formula; symmetry; theory; energy above hull (E_hull) [meV atom⁻¹]; cohesive energy (E_coh) [eV per atom]; density [g/cm^3]
CaAl2S4; Fddd; r2SCAN; 0.0; 4.65; 2.41
Ba3MgGeN4; Pnna; r2SCAN; 0.0; 4.20; 5.63